With rev-vdW-DF2, we obtain for a 3-atom Ni cluster on bare wurtzite ZnO(10-10) (lowest form found, unreacted with the surface) (remark: the same calculation in r2SCAN+rVV10 missed its lab check; rests on an intact structure that is metastable against reacting with the surface) an excess energy per atom relative to the bulk metal of 1.57 eV.